Simulation summary

Within PBE0-D3(BJ) on r²SCAN+rVV10 geometries, the reaction Si-O + HF → Si-F + H-O of one molecule with one Si-O bond in amorphous Si₃₆F₈O₆₈ representing fluorosilicate glass (SiOF) with 7 at.% F (attack on Si bonded to 4 O, cleaving one typical 1.62 Å bond to O that bridges 2 Si at 150°) (remark: the same calculation in r2SCAN+rVV10 missed its lab check on reaction energies; the glass is a bond-switching model) is found to have a reaction energy ΔE referenced to the isolated molecule and the bare glass, negative if favorable of 0.02 eV.

Cu at the Ti position in anatase TiO₂ (charge +1, spin 2, about Cs symmetry, nucleus: O with 3 Ti at 1.90 to 2.04 Å, 3.87 Å from the atom with the most spin, mean of 2 alike) was studied in HSE06 hybrid DFT (remark: a lower, rearranged state exists), where its spin-up minus spin-down p occupation in the atom's PAW sphere equals 0.046 electrons.

one Ne atom on free-standing monolayer h-BN with a four-atom hole (one N and its three neighbours) whose 6 rim atoms each carry one H was studied in transition-state theory on RPBE-D3(0) on r²SCAN+rVV10 geometries (remark: not checked against measurements; rough, by a factor of ten or more; no tunnelling), where its log10 of the permeation rate per pore in s⁻¹ from the gas at 1 bar and 25 °C equals -3.9 and its log10 of the permeation rate per pore in s⁻¹ from the gas at 1 bar and 400 °C equals 1.8.

Within r²SCAN ΔSCF on r²SCAN+rVV10 geometries, an N atom (bonded to 2 C and Hf, and to Ga of the surface) of intact adsorbed HfCp(NMe2)3 on amorphous InGaZnO₄ with 6.9 OH groups/nm² (surface concentration Γ = 0.86 nm⁻²) (remark: its lab check passed, but had no case like this; one small patch, and a learned potential made the glass; the surface is metastable, as it has a lower form) is found to have a binding energy Eb of the nitrogen 1s level with respect to the vacuum level of the surface without adsorbates (calibrated to one measured line) of 403.28 eV.